DFT results

mBEEF predicts that orthorhombic RbAsS3 in Immm (remark: doubtful: it includes the strain energy of another functional's geometry) has an energy of formation of -0.63 eV/atom.